Computed values

* sphalerite-type CdTe, Fe on the Cd site: HSE (remark: this method missed its lab check) only thermodynamically stable charge state 0.00 e
* alpha-quartz O2Si, interstitial Ar atom: HSE (remark: a lower state may be missing; this method missed its lab check) only thermodynamically stable charge state 0.00 e
* zinc-blende InAs (F-43m), Al on In's site: DD-RSH-CAM (remark: this method missed its lab check) only thermodynamically stable charge state 0.00 e
* diamond cubic Si (Fd-3m), Pb on Si's site: DD-RSH-CAM (remark: a further charge may be stable) only thermodynamically stable charge state 0.00 e
* GeSi3 (P-4m2), Ru on Si's site, an ordered alloy, on the 1c site with 4 Si neighbours at a mean 2.36 Å: r²SCAN with HSE06 band edges (remark: a further charge may be stable; this method missed its lab check) only thermodynamically stable charge state 0.00 e
* rhombohedral GeTe, Sr on the Ge site: HSE (remark: this method missed its lab check) only thermodynamically stable charge state 0.00 e
* 2H-Se2W, Mo on the W site: HSE (remark: a further charge may be stable) only thermodynamically stable charge state 0.00 e
* w-InN, C on the N site: r²SCAN with HSE06 band edges (remark: a further charge may be stable; this method missed its lab check) only thermodynamically stable charge state 0.00 e
* 3R-MoS2 (R3m), interstitial C atom: DD-RSH-CAM (remark: a lower state may be missing; a further charge may be stable; this method missed its lab check) only thermodynamically stable charge state 0.00 e
* rhombohedral Sb2Te3, Mo on the Sb site: HSE (remark: this method missed its lab check) only thermodynamically stable charge state 0.00 e
* cubic BAs (F-43m), interstitial O: HSE (remark: a further charge may be stable; a lower state may be missing; this method missed its lab check) only thermodynamically stable charge state 0.00 e
* wurtzite AlN (P63mc), In on Al's site: r²SCAN with HSE06 band edges only thermodynamically stable charge state 0.00 e
* wurtzite CdSe (P6_3mc), S on the Se site: HSE only thermodynamically stable charge state 0.00 e
* monoclinic ZrO2 (P21/c), Er on Zr's site: r²SCAN with HSE06 band edges (remark: a further charge may be stable; this method missed its lab check) only thermodynamically stable charge state -1 e
* zinc-blende GaSb (F-43m), As on Sb's site: r²SCAN+rVV10 with HSE06 band edges only thermodynamically stable charge state 0.00 e
* monoclinic As2Se3, S on the Se site, 4e Wyckoff site, 2 As neighbours, mean distance 2.41 Å: DD-RSH-CAM (remark: a further charge may be stable) only thermodynamically stable charge state 0.00 e
* hexagonal MoSi2, Sn on the Si site: DD-RSH-CAM (remark: this method missed its lab check) only thermodynamically stable charge state 0.00 e
* ZnInGaO4 (R3m), Sc on Ga's site: r²SCAN with HSE06 band edges only thermodynamically stable charge state 0.00 e
* ceria (CeO2) (Fm-3m), As on Ce's site: r²SCAN with HSE06 band edges (remark: a further charge may be stable; this method missed its lab check) only thermodynamically stable charge state 1 e
* In3AlAs4 (P-43m), N on As's site, an ordered alloy: HSE only thermodynamically stable charge state 0.00 e
* γ-InSe, interstitial O atom: r²SCAN+rVV10 with HSE06 band edges (remark: a further charge may be stable; a lower state may be missing) only thermodynamically stable charge state 0.00 e
* cubic BP, Al on the B site: HSE only thermodynamically stable charge state 0.00 e
* bromellite (BeO), interstitial Na atom: DD-RSH-CAM (remark: the carriers may be the host's own; a lower state may be missing; a further charge may be stable; this method missed its lab check) only thermodynamically stable charge state 1 e
* diamond-cubic Ge (Fd-3m), Si on Ge's site: HSE (remark: this method missed its lab check) only thermodynamically stable charge state 0.00 e